First-principles data

cubic PtSi2 (space group Fm-3m, no. 225); PET-OMAD-S (machine-learned potential); atomic volume 15.9 Å³/atom